Task: estimate the LC-ωPBE-D3(BJ)/SMD//B3LYP-D4 result for HF2⁻-mediated Hf–O bond cleavage in the Hf(OSiH3)2(OH)-OSiH3 cluster model of hafnium silicate in aqueous solution (3 additional explicit H₂O, etchant at 1 mol L⁻¹, path starting with binding of the new group at the metal center) (remark: this method missed its lab check; includes the metal's uptake of water; the metal may hold too few waters; forms with a further bridge, which can be much lower, were left out).
Answer: G_rel of the reactant complex (RC) at 25 °C, with the infinitely separated reactants set to zero -46.3 kJ/mol, relative Gibbs energy of TS1 (Hf-F formation, 25 °C, separated reactants taken as zero) -4.4 kJ/mol, relative free energy ΔG of IM1 at 25 °C (bond still intact, new ligand other than water at the metal centre, separated reactants taken as zero) -77.5 kJ/mol, Gibbs free energy of TS2 (Hf–F bond formation) relative to the separated reactants at 25 °C -43.2 kJ/mol, free energy of intermediate 2, with the bond unbroken and a new non-aqua ligand on the metal centre, relative to the isolated reactants at 25 °C -108.7 kJ/mol and relative Gibbs energy of the third transition state (hydrogen transfer, 25 °C, separated reactants = 0) -82.7 kJ/mol

Task: estimate the ωB97M-V/C-PCM//B3LYP-D4 result for the NH3-facilitated reaction of water with SiH(OH)2-SiH3 (a silicon cluster model) that breaks the Si–Si bond in aqueous solution (3 additional explicit water molecules, 1 M etchant, associative mechanism) (remark: this method missed its lab check).
Answer: G_rel of the reactant complex (RC) at 25 °C, with the infinitely separated reactants set to zero 16.4 kJ/mol, relative Gibbs energy of intermediate 1 (adduct, 25 °C, separated reactants = 0) 52.6 kJ/mol, ΔG of the second intermediate vs. separated reactants (adduct, 25 °C) 44.8 kJ/mol, Gibbs energy of the third transition state relative to the separated reactants, Si-Si breaks, 25 °C 47.2 kJ/mol, G_rel of intermediate 3 (bond cleaved, new substituent on the central atom, 25 °C, zero at isolated reactants) 16.0 kJ/mol and ΔG‡ of TS4 (H transfer) measured from the separated reactants at 25 °C 22.0 kJ/mol

Task: estimate the LC-ωPBE-D3(BJ)/SMD//B3LYP-D4 result for the aqueous cleavage of the Si-H bond of Si(OH)-H on an edge of a ten-atom cage cut from silicon and capped with H, as on a (100) face (a cluster model of silicon) by F⁻ with NH4⁺ (reactants plus 3 explicit H2O, preformed etchant complex conc. 1 M, associative mechanism) (remark: this method missed its lab check).
Answer: G_rel of the reactant complex (RC) at 25 °C, with the infinitely separated reactants set to zero 15.3 kJ/mol, Gibbs free energy change for forming the intermediate adduct from the separated reactants at 25 °C 40.5 kJ/mol, ΔG(TS2, Si–H cleavage + H transfer) vs. separated reactants at 25 °C 78.5 kJ/mol and relative Gibbs energy of the post-reaction complex (25 °C, separated reactants as zero) -38.6 kJ/mol

Q: What does LC-ωPBE-D3(BJ)/SMD//B3LYP-D4 give for the aqueous cleavage of the Hf-O bond of Hf(OH)3-OAl(OH)2(H2O) (a cluster model of doped or mixed HfO2) by HCl (3 extra explicit H2O, [preassociated etchant] = 1 M, direct route, no adduct) (remark: this method missed its lab check; includes the metal's uptake of water; the metal may hold too few waters; forms with a further bridge, which can be much lower, were left out)?
A: The G_rel of the reactant complex (RC) at 25 °C, with the infinitely separated reactants set to zero is -99.7 kJ/mol, the ΔG(separated reactants → TS, 25 °C) for concerted Hf–Cl formation and Hf–O cleavage is -49.4 kJ/mol and the relative Gibbs energy of the post-reaction complex (25 °C, separated reactants as zero) is -97.8 kJ/mol.

Task: estimate the ωB97M-V/C-PCM//B3LYP-D4 result for the aqueous cleavage of the Si-N bond of Si(CH2SiH3)(OH)2-NHSiH3 (a cluster model of SiCN) by HO2⁻ (keeping its O-O bond) (3 further explicit waters, etchant at 1 mol/L, associative path) (remark: this method missed its lab check).
Answer: G_rel of the reactant complex (RC) at 25 °C, with the infinitely separated reactants set to zero -15.0 kJ/mol, relative Gibbs energy of TS1 (Si-O formation, 25 °C, separated reactants taken as zero) 27.5 kJ/mol, relative Gibbs energy of intermediate 1 (adduct, 25 °C, separated reactants = 0) 13.8 kJ/mol, relative Gibbs energy of TS2 (hydrogen transfer, 25 °C, separated reactants as zero) 49.3 kJ/mol, ΔG of the second intermediate vs. separated reactants (adduct, 25 °C) 28.2 kJ/mol and relative Gibbs energy of TS3 (Si-N scission and H transfer, 25 °C, separated reactants = 0) 36.6 kJ/mol

Task: estimate the r²SCAN-D4/SMD//B3LYP-D4 result for water-induced Si–O bond scission in aqueous Si(OH)3-OSi(OH)2F (a molecular model of SiO2) (microsolvated by 3 additional waters, in pure water, associative channel) (remark: this method missed its lab check).
Answer: G_rel of the reactant complex (RC) at 25 °C, with the infinitely separated reactants set to zero -9.8 kJ/mol, relative Gibbs energy of TS1 (Si-O formation, 25 °C, separated reactants taken as zero) 44.8 kJ/mol, relative Gibbs energy of intermediate 1 (adduct, 25 °C, separated reactants = 0) 43.0 kJ/mol, ΔG of the second intermediate vs. separated reactants (adduct, 25 °C) 63.2 kJ/mol and relative Gibbs energy of the post-reaction complex (25 °C, separated reactants as zero) 6.1 kJ/mol

Task: estimate the r²SCAN-D4/SMD//B3LYP-D4 result for the splitting of In(OH)2(H2O)-OIn(OH)2(H2O) (model cluster for In2O3) at its In–O bond by the HF2⁻ anion together with the NH4⁺ cation in aqueous medium (with 3 extra waters treated explicitly, 1 mol L⁻¹ preassembled etchant, metal first coordinates the incoming group) (remark: this method missed its lab check; includes the metal's uptake of water; the metal may hold too few waters; forms with a further bridge, which can be much lower, were left out).
Answer: G_rel of the reactant complex (RC) at 25 °C, with the infinitely separated reactants set to zero -92.2 kJ/mol, relative free energy ΔG of IM1 at 25 °C (bond still intact, new ligand other than water at the metal centre, separated reactants taken as zero) -103.1 kJ/mol, Gibbs free energy of TS2 (In–F bond formation) relative to the separated reactants at 25 °C -74.6 kJ/mol, free energy of intermediate 2, with the bond unbroken and a new non-aqua ligand on the metal centre, relative to the isolated reactants at 25 °C -107.0 kJ/mol and G(TS3, In-O breaking) − ΣG(isolated reactants) at 25 °C -67.3 kJ/mol

Q: What does LC-ωPBE-D3(BJ)/SMD//B3LYP-D4 give for the Ge-O hydrolysis step in acidic wet etching of GeO (modeled by the Ge(OH)-OGeOH cluster) with aqueous H3O⁺ (3 additional explicit water molecules, 1 M etchant, associative mechanism) (remark: this method missed its lab check)?
A: The G_rel of the reactant complex (RC) at 25 °C, with the infinitely separated reactants set to zero is 23.4 kJ/mol, the relative Gibbs energy of TS1 (Ge-O formation, 25 °C, separated reactants taken as zero) is 29.3 kJ/mol, the relative Gibbs energy of intermediate 1 (adduct, 25 °C, separated reactants = 0) is -1.3 kJ/mol, the relative Gibbs energy of TS2 (hydrogen transfer, 25 °C, separated reactants as zero) is 4.6 kJ/mol, the ΔG of the second intermediate vs. separated reactants (adduct, 25 °C) is -8.9 kJ/mol and the Gibbs free energy of the third intermediate (adduct) relative to the separated reactants at 25 °C is 18.3 kJ/mol.

Task: estimate the PBE0-D3(BJ)/SMD//B3LYP-D4 result for the aqueous-phase scission of the Si-C linkage by OH⁻ in the Si(OH)3-CH3 cluster representing an organosilicate low-κ dielectric (+1 explicit H2O, [etchant] = 1 M, associative route) (remark: this method missed its lab check; with so few waters the separated reactants lie too high, so the etchant seems too reactive).
Answer: G_rel of the reactant complex (RC) at 25 °C, with the infinitely separated reactants set to zero -17.2 kJ/mol, relative Gibbs energy of TS1 (Si-O bond forming and H transfer, 25 °C, separated reactants taken as zero) 35.5 kJ/mol, Gibbs free energy change for forming the intermediate adduct from the separated reactants at 25 °C 16.3 kJ/mol, G(TS2) − ΣG(isolated reactants) for Si–C breaking with 2 H transfers at 25 °C 100.3 kJ/mol and relative Gibbs energy of the post-reaction complex (25 °C, separated reactants as zero) -107.3 kJ/mol

Q: What does LC-ωPBE-D3(BJ)/SMD//B3LYP-D4 give for the aqueous cleavage of the Si-O bond of Si(CH3)2(OH)-OSiH3 (a cluster model of a low-k organosilicate) by water (helped by NH3) (3 further explicit waters, etchant at 1 mol/L, associative path) (remark: this method missed its lab check)?
A: The G_rel of the reactant complex (RC) at 25 °C, with the infinitely separated reactants set to zero is 23.9 kJ/mol, the Gibbs free energy change for forming the intermediate adduct from the separated reactants at 25 °C is 80.7 kJ/mol, the G_rel(TS2) at 25 °C (Si–O bond rupture, isolated reactants = 0) is 84.2 kJ/mol and the relative Gibbs energy of the post-reaction complex (25 °C, separated reactants as zero) is 28.7 kJ/mol.

Task: estimate the LC-ωPBE-D3(BJ)/SMD//B3LYP-D4 result for H3PO4 attack on a TaO(OH)2-OTaO(OH)2 cluster representing Ta2O5 with Ta–O bond rupture in aqueous medium (6 additional explicit H₂O, etchant at 1 mol L⁻¹, path starting with binding of the new group at the metal center) (remark: this method missed its lab check; includes the metal's uptake of water; the metal may hold too few waters; forms with a further bridge, which can be much lower, were left out).
Answer: G_rel of the reactant complex (RC) at 25 °C, with the infinitely separated reactants set to zero -123.7 kJ/mol, relative Gibbs energy of TS1 (Ta-O formation, 25 °C, separated reactants taken as zero) -82.3 kJ/mol, relative free energy ΔG of IM1 at 25 °C (bond still intact, new ligand other than water at the metal centre, separated reactants taken as zero) -149.4 kJ/mol, free energy of intermediate 2, with the bond unbroken and a new non-aqua ligand on the metal centre, relative to the isolated reactants at 25 °C -115.4 kJ/mol, relative Gibbs energy of IM3 (bond unbroken, new non-aqua ligand on the metal center, separated reactants = 0, 25 °C) -89.2 kJ/mol and G(TS4) − G(separated reactants) for Ta-O cleavage at 25 °C -77.4 kJ/mol

Task: estimate the PBE0-D3(BJ)/SMD//B3LYP-D4 result for the aqueous cleavage of the Si-O bond of Si(CH3)(OH)2-OSiH3 (a cluster model of a low-k organosilicate) by water (1 further explicit water, in pure water, direct path with no adduct) (remark: this method missed its lab check).
Answer: G_rel of the reactant complex (RC) at 25 °C, with the infinitely separated reactants set to zero 9.1 kJ/mol, transition-state free energy relative to infinitely separated reactants at 25 °C (new Si–O bond forms as old Si–O bond breaks, with 2 H transfers) 124.2 kJ/mol and relative Gibbs energy of the post-reaction complex (25 °C, separated reactants as zero) 24.6 kJ/mol